DFT results

transition-state theory on optB88-vdW//r²SCAN+rVV10 gives the reaction Mo(PhEt)2 → Mo(PhEt)* + PhEt (Mo(PhEt)2 = bis(ethylbenzene)molybdenum) on m-HfO$_{2}$(-111) with surface chlorine in both bridging (6.9 nm⁻²) and terminal (2.3 nm⁻²) positions (1.31 nm² supercell, gas pressure 10 Pa) (remark: r2SCAN+rVV10 missed its lab check on sticking probabilities; a lower path may exist; a spin crossing wasn't calculated; an electron probably moves on adsorption; includes the strain of a crowded layer; the saddle may be that of another motion) a Arrhenius activation energy of the reaction from the adsorbed state (250 °C) of 1.59 eV and a log10 of the rate constant of the reaction from the adsorbed state in s⁻¹ (250 °C) of -1.9.

transition-state theory on optB88-vdW//r²SCAN+rVV10 gives the reaction [C4H9S]* + GaMe3 → Me* + [C4H9S]GaMe2 (GaMe3 = trimethylgallium) at a full inhibitor layer of butanethiol (bound by BuSH → C4H9S* + ½ H2; 5.6 per nm²), less one molecule per cell, on TiN(100) (clean surface) (1.78 nm² supercell, gas pressure 10 Pa) (remark: not checked against measurements; from a constrained structure, not a true saddle; the products lie above the transition state; the reference layer relaxed to a lower form; the top may be a constrained point on the way into the layer; with estimated vibrations) a Arrhenius activation energy of the reaction from the adsorbed state (250 °C) of 1.10 eV, a log10 of the rate constant of the reaction from the adsorbed state in s⁻¹ (250 °C) of 1.5 and a log10 of the reaction probability per collision (250 °C) of -15.2.

transition-state theory on ωB97M-V//r²SCAN+rVV10 gives the reaction Mo(CO)6 → Mo(CO)5* + CO on OCH$_{3}$-terminated α-cristobalite SiO$_{2}$(101) (4.9 OCH$_{3}$/nm²) (1.63 nm² supercell, gas pressure 10 Pa) (remark: r2SCAN+rVV10 missed its lab check on sticking probabilities; a lower, reacted state exists) a Arrhenius activation energy of the reaction from the adsorbed state (250 °C) of 1.26 eV, a log10 of the rate constant of the reaction from the adsorbed state in s⁻¹ (250 °C) of 0.7, a log10 of the reverse rate constant in s⁻¹ (250 °C) of 8.9 and a log10 of the reaction probability per collision (250 °C) of -12.1.

transition-state theory on rev-vdW-DF2//r²SCAN+rVV10 predicts that the reaction [C6H6N]* + MoCl5 → Cl* + [C6H6N]MoCl4 at a full inhibitor layer of aniline (bound by aniline + OH* → C6H6N* + H2O; 3.3 per nm²) on hydroxylated hexagonal La2O3(0001), with 10.0 OH per nm² (1.20 nm² cell, gas at 10 Pa) (remark: not checked against measurements; from a constrained structure, not a true saddle; the adsorbed precursor is ionized, so this holds only at about one per cell; the constraint may raise the top; the slab has a lower form; the surface has many forms, and lower ones may exist; with estimated vibrations) has a Arrhenius activation energy of the reaction from the adsorbed state (400 °C) of 0.34 eV and a log10 of the rate constant of the reaction from the adsorbed state in s⁻¹ (400 °C) of 8.6.